Computed values

Compound & System & Method & Remark & Result \\
\hline
orthorhombic Hf0.5Zr0.5O2 slab between the (111) surfaces of two TiN electrodes, with a further 5.6 O atoms per square nanometre & O atom (bonded to 1 Hf at 2.03 Å and 3 Ti at 2.12 to 2.15 Å; 3.1 Å from the defect's centre; 1.2 Å outside the electrode's outer plane that the polarization points towards) at Al on Hf's site (3.1 Å into the orthorhombic Hf0.5Zr0.5O2 from the electrode's outer plane that the polarization points towards) in a stack & PBEsol ΔSCF on r2SCAN geometries & atoms' shifts narrowly missed their lab check; one small model of the interface; the oxide has a head-to-head domain wall; the oxide's binding energies are probably too high & core-level O 1s binding energy (from the Fermi level, calibrated to one measured line) 531.46 eV \\
a-HfO2 with a surface OH coverage of 6.7 per nm² & reaction Ti(NMe2)4 → Ti(NMe2)3* + NMe2* (Ti(NMe2)4 = tetrakis(dimethylamido)titanium), 1.19 nm² cell & optB88-vdW//r2SCAN+rVV10 & r2SCAN+rVV10 missed its lab check on barriers; a lower path may exist; includes a rearrangement of the surface; one patch of a glass that a learned potential made & activation barrier (from the adsorbed state) 1.02 eV \\
gaseous In(C5Me5)Me2 & name: dimethyl(pentamethylcyclopentadienyl)indium & ωB97M-V without VV10//ωB97X-D3(BJ) & - & dipole moment 0.86 D \\
Hf0.5Zr0.5O2:Y (Pca2₁, 6.25% cation-site substitution, 1.56% of O sites vacant for charge balance) & (111) film at +1% biaxial strain, one quasi-random Hf15Zr15Y2O63 cell, single domain, axis 1 the long one and 3 along the polarization as counted from fluorite & r2SCAN+rVV10 & not checked against measurements & elastic constant C11 346 GPa; elastic constant C22 379 GPa; elastic constant C33 376 GPa; elastic constant C23 121 GPa; elastic constant C13 102 GPa; elastic constant C12 133 GPa \\